Simulation summary

compound	space group	case	theory	remark	result
amorphous InGaZnO4 of low density (5.24 g/cm³)	-	24 Zn atoms, defect-free, quenched sample 7	r2SCAN	such values missed their lab check; a learned potential made the glass	mean size of the quadrupole coupling C_Q of ⁶⁷Zn (over all) 23.2 MHz; mean size of the quadrupole coupling C_Q of ⁶⁷Zn (over the 23 bonded to 4 O) 23.8 MHz
amorphous Ga-Zn oxide (Ga:Zn = 5:1)	-	Ga atom (bonded to 6 O; 3.84 Å from the defect) at an O vacancy (charge 0; the missing O was bonded to 3 Ga; nearest metals Ga at 1.6 Å, Ga at 1.6 Å, Ga at 2.3 Å, Ga at 3.3 Å and Ga at 3.7 Å)	r2SCAN	not checked against measurements; a learned potential made the glass; with the core hole its sign may differ	initial-state Ga 1s binding-energy shift (relative to its element's mean in the defect-free film) -0.22 eV; initial-state Ga 1s binding-energy shift (relative to the same atom without the defect) 0.00 eV
amorphous In-Ga-Zn-O (In:Ga:Zn = 10:1:1)	-	O atom (bonded to 2 In and 1 Ga; 3.20 Å from the defect) at an O vacancy (charge 0; the missing O was bonded to 2 In and 1 Ga; nearest metals Ga at 1.8 Å, In at 2.1 Å, In at 2.6 Å, In at 3.1 Å and In at 3.2 Å)	LAK on r2SCAN geometries	such values missed their lab check; a learned potential made the glass; it may ionize in a larger cell	quadrupole coupling C_Q of ¹⁷O 4.47 MHz
α-AlF3(01-12) with one added AlF3 unit	-	reaction AlCl* + F* + SiCl4(g) → AlCl2* + SiFCl3(g) at the added Al atom (originally bonded to 5 F), 1.92 nm² cell	RPBE//r2SCAN+rVV10	not checked against measurements; a state may be metastable	reaction energy of the ligand's uptake 0.07 eV
RhTe	P63/mmc	-	r2SCAN	not checked against measurements	electron-phonon coupling constant λ 0.658; transport electron-phonon coupling constant λ_tr (along a) 0.656; transport electron-phonon coupling constant λ_tr (along c) 0.875; logarithmic average phonon energy ω_log 11.5 meV
HfSiO4	I41/amd	vacancy of Hf, charge -3, spin 1/2, about Cs symmetry, nucleus: Hf with 8 O at 2.08 to 2.30 Å, 4.23 Å from the atom with the most spin	PBEsol on HSE06 geometries	this charge is never the stable one	net spin on the atom (in its Voronoi cell) 0.000 electrons
HCOOH(ads) → CHOH(ads) + O(ads) on Rh(111) at a CO precoverage of 9.9 nm⁻²	-	periodic surface cell of 1.01 square nanometres	RPBE//rev-vdW-DF2	the barrier may be too high, as the path starts above the reactants' lowest state; the clean surface's value is doubtful	energy of the transition state less that on the clean surface, both relative to the gas 1.41 eV
the reaction Ir(hfac)(CO)2* + H* → Ir(CO)2* + Hhfac* on Ir(111)	-	Hhfac: hexafluoroacetylacetone (enol), hfac: hexafluoroacetylacetonate	rev-vdW-DF2	this method puts whole depositions too far uphill	reaction energy (each species adsorbed separately) 0.12 eV
gas-phase reaction Nb(NMe2)5 + H2O → Nb(NMe2)4(OH) + HNMe2	-	-	transition-state theory on PBE0-D3(BJ)	not checked against measurements; the reactants first form a complex; the barrier from the reactants' complex may be much higher	log10 of the rate per molecule in s⁻¹ under 100 Pa of the co-reactant (200 °C) 2.4; log10 of the rate per molecule in s⁻¹ under 100 Pa of the co-reactant (300 °C) 2.3; log10 of the rate per molecule in s⁻¹ under 100 Pa of the co-reactant (400 °C) 2.2
gas-phase ion-pair formation e⁻ + AlMe(iPr) → Al(iPr)⁺ + CH3⁻ + e⁻	-	-	CCSD(T)//ωB97X-D3(BJ)	not checked against measurements	thermochemical threshold energy at 0 K 9.12 eV
2H-MoS₂	-	Ga_Mo	r2SCAN+rVV10	-	distance from the Ga atom to its nearest neighbour, S (charge 0) 2.45 Å; displacement of the Ga atom from the lattice site (charge 0) 0.04 Å; distance from the Ga atom to its nearest neighbour, S (charge -2) 2.41 Å; displacement of the Ga atom from the lattice site (charge -2) 0.03 Å; distance from the Ga atom to its nearest neighbour, S (charge -3) 2.41 Å; displacement of the Ga atom from the lattice site (charge -3) 0.03 Å
gas-phase dissociative electron attachment e⁻ + S(OH)(OiPr) → S(OH)⁻ + OiPr	-	-	B2GP-PLYP-D3(BJ)//ωB97X-D3(BJ)	not checked against measurements	thermochemical threshold energy at 0 K 1.26 eV
C segregated to the coincidence interface between Ir(111) and TiN(001)	-	one solute per 1.02 nm² of interface, lattice-matched at 16:11 surface cells with a 4.3° twist, mismatch strain of 3.6% and 0.3% taken up by TiN	RPBE	not checked against measurements; an idealized interface, with no sites tried inside the TiN	segregation energy from an interstitial site in bulk Ir (negative if bound) (most stable site) -2.15 eV
dipolar dissociation (DD) channel e⁻ + SnCl₂(OH)₂ → Cl⁻ + [SnCl(OH)₂]⁺ + e⁻ (gas phase)	-	-	r2SCAN-D4//ωB97X-D3(BJ)	not checked against measurements	thermochemical threshold energy at 0 K 8.38 eV
interstitial H at the Σ3 (112)[1-10] symmetric tilt grain boundary in CsCl-type RhAl	-	one solute atom per 0.87 nm²	r2SCAN	not checked against measurements	Rice-Wang change in the work of separation per solute atom (negative if embrittling) (solute at its most stable site on either fracture surface) -0.78 eV; change in the work of separation per area (solute at its most stable site on either fracture surface) -0.14 J/m²; free-surface segregation energy from an interstitial site in bulk RhAl (negative if bound) (solute at its most stable site on either fracture surface) -1.80 eV
Ge	-	S_Ge, charge state +1, 1 unpaired electron, free-carrier scattering neglected, defect concentration 1 × 10²⁰ cm⁻³	r2SCAN + T-matrix and Boltzmann transport	this method missed its lab check on dopants that give free carriers; leaves out scattering by the defect's spin or reorientation; sensitive to a small gap between the defect's levels	lattice thermal conductivity at 300 K (with only the defect's mass change) 55.4 W/(m K); lattice thermal conductivity at 300 K (with only the defect's force-constant change) 30.0 W/(m K)
gas-phase reaction GeH3I → GeH2I + H	-	-	PBE0-D3(BJ)	-	Ge-H distance to the leaving ligand in the reactant 1.523 Å; total Wiberg-Mayer bond order to the leaving ligand 0.95; relaxed force constant of the bond that breaks 275 N/m; Bader charge on the leaving ligand in the reactant -0.32 e; electronic dissociation energy to unrelaxed fragments 344 kJ/mol
(101̄2) VSi₂ surface	P6₂22	outer planes as cut: Si/Si2/Si/Si at depths of 0.0/0.4/0.9/1.2 Å	r2SCAN+rVV10//rev-vdW-DF2	not checked against measurements	surface energy (at mid-range chemical potentials) 2.48 J/m2
a (001) superlattice of rutile TiO2 and GeO2	-	2 and 1 cation planes in turn, stress-free, space group P21/c, the ideal rutile cell's axes a ≤ b	PBEsol on r2SCAN+rVV10 geometries	this method missed its lab check	optical permittivity along a 6.26; optical permittivity along b 6.28; optical permittivity along c 7.36
theta-CuGa₂	-	-	PBEsol	not checked against measurements	ballistic conductance per area (across the (001) plane) 0.651 ×10¹⁵ S/m²; ballistic conductance per area (across the (100) plane) 0.800 ×10¹⁵ S/m²; ballistic conductance per area (across the (110) plane) 0.833 ×10¹⁵ S/m²; ballistic conductance per area (across the (101) plane) 0.780 ×10¹⁵ S/m²; ballistic conductance per area (across the (111) plane) 0.829 ×10¹⁵ S/m²; ballistic conductance per area (mean over all planes) 0.777 ×10¹⁵ S/m²
uncovered (111) face of copper	-	surface Cu atom (bonded to H and 9 Cu, and to Si of the adsorbate; 0.1 Å above the adsorbate-free surface's top heavy atom; one of 2 alike) beside the adsorbed product of the step SiH4 → SiH3* + H*, surface coverage 1.14 nm⁻²	RPBE ΔSCF on r2SCAN+rVV10 geometries	its lab check passed, but had no case like this; the product may have lower forms	core-level Cu 2p3/2 binding energy (from the Fermi level, calibrated to one measured line) 932.93 eV; core-level Cu 2p3/2 binding-energy shift (relative to the substrate's own line) 0.12 eV
dissociation of adsorbed RuO₃ into adsorbed RuO₂ and O on C-precovered Ru(0001) (3.9 C atoms per nm²)	-	periodic surface cell of 1.02 square nanometres	harmonic transition-state theory on rev-vdW-DF2	this method missed its lab check on clean surfaces' barriers; the search may have missed a lower arrangement of the layer; any barrier to entering the layer is left out	log10 of the reaction probability per collision from the gas (300 °C, if the layer doesn't block it) 0.0
the aqueous cleavage of the Ge-Sn bond of GeH2(OH)-SnH3 (a cluster model of GeSn) by HF	-	3 further explicit waters, etchant at 1 mol/L, associative path	ωB97M-V/SMD//B3LYP-D4	this method missed its lab check	electronic energy of the product complex relative to the separated reactants -30.5 kJ/mol
shorted BaTiO₃-based FeCAP (P4mm phase, (001) orientation) with Al(001) electrodes	-	17 cation planes thick, ending in BaO, fcc Al strained to fit the film, abrupt single-domain model	TASK on r2SCAN+rVV10 geometries	the same calculation in r2SCAN+rVV10 missed its lab check; an electrode reconstructed; sensitive to spin; carriers spilled into the film in r2SCAN+rVV10, so barriers and fields reflect a pinned band edge, not the interface; rough, as the potential in the film isn't linear; includes any change in the interface's bonding	change in the electron barrier on polarization switching (pointing away from the electrode minus toward it) 0.03 eV
B substituting for Si at the coincidence interface of B20 CoSi(001) with Ti-terminated TiN(111)	-	one solute per 1.15 nm² of interface, lattice-matched at 6:15 surface cells with a 0° twist, mismatch strain of 1.5% and -2.4% taken up by TiN	r2SCAN	not checked against measurements; an idealized interface, with no sites tried inside the TiN; the host has moments that may be an artifact; the interface was relaxed in a higher electronic state; the conductor would break within itself first	free-surface segregation energy from a substitutional site in bulk CoSi (negative if bound) (solute on the CoSi fracture surface) -0.26 eV
free-standing Hf₀.₅Zr₀.₅O₂ slab (parent phase: tetragonal P42/nmc, orientation: (112), cation layers: 8)	-	top and bottom each with 3 extra O as peroxide per 37 Å² cell, alternating atomic layers of Hf and Zr, (hkl) in the 3.6 × 3.6 × 5.2 Å setting	r2SCAN+rVV10	not checked against measurements; it may have no barrier to the lower form; only metastable	surface stress along the cell's 5.06 Å edge (positive if tensile) -1.54 N/m; surface stress perpendicular to the cell's 5.06 Å edge (positive if tensile) 2.75 N/m; magnitude of the shear surface stress along the cell's 5.06 Å edge 0.13 N/m
Mo(HF)(NH)F₄(ads) on β-Mo₂N(001) (Mo/N-term.)	-	-	r2SCAN+rVV10//rev-vdW-DF2	the same calculation in rev-vdW-DF2 missed its lab check; a bond is so stretched that an adsorbate may be little more than its pieces; some starts fell apart, so it may be short-lived	formation energy (against Mo(s), HF(g), NH3(g) and H2(g)) -4.98 eV
Be/Sb co-substituted anatase TiO₂ with 1 Be and 2 Sb on the Ti sublattice per 8 f.u.	-	most stable of the configurations tested, unstressed, P1 space group	r2SCAN+rVV10	not checked against measurements	largest displacement of O from its ideal site 0.37 Å
gas-phase reaction SiCl3(CH2CH2CH3) + cyclo[NHSiH2NHSiH2] → SiCl2(CH2CH2CH3)(NHSiH2NHSiH2Cl)	-	second reactant: a molecular model of a silazane ring of two Si; surface modeled: silicon nitride	ωB97X-D3(BJ)	-	Si-Cl distance (broken bond, in the product) 4.93 Å; Si-Cl Mayer bond order (broken bond, in the product) 0.00; Si-N distance (new bond in the product) 1.71 Å; Si-N Mayer bond order (new bond in the product) 1.19; Si-Cl distance (new bond in the product) 2.07 Å; Si-Cl Mayer bond order (new bond in the product) 1.10
zinc-blende Si₀.₅Ge₀.₅	-	Zn hopping between interstitial positions, an ordered alloy, path: the lowest for long-range travel, charge +2	PBEsol	a rival form or path lies close; not checked against measurements	migration volume (positive if pressure raises the barrier) 3.5 Å³; slope of the migration barrier with tensile biaxial strain in the (001) plane -22 meV/%; slope of the migration barrier with tensile strain under uniaxial stress along [110] (minimum over orientations) -17 meV/%; slope of the migration barrier with tensile strain under uniaxial stress along [110] (maximum over orientations) -4 meV/%
amorphous SiO₂ with 4.1 OH per 100 Å² of surface	-	reaction Mo(CO)6 → Mo(CO)5* + CO at a full inhibitor layer of pivalic acid (bound by tBuCOOH + OH* → C5H9O2* + H2O; 2.8 per nm²), less one molecule per cell,, surface cell area 1.45 nm², p = 10 Pa	transition-state theory on HSE06-D3(BJ)//r2SCAN+rVV10	not checked against measurements; one patch of a glass that a learned potential made; the slab has a lower form; with estimated vibrations	log10 of the rate constant of the reaction from the adsorbed state in s⁻¹ (250 °C) -0.4
otherwise H-terminated 4H-SiC(0001) with bilayer steps	-	reaction C2H2(g) → C2H2* (addition to dangling bonds; one C atom bonds to the bare site) at a bare C atom at a step's edge, neighbouring C atom carrying H, lateral cell area 2.62 nm²	ωB97M-V//r2SCAN+rVV10 with a CCSD(T) cluster correction	not checked against measurements	adsorption energy before reaction (negative if bound) -0.23 eV; reaction energy (from the separated reactants to the product) -0.85 eV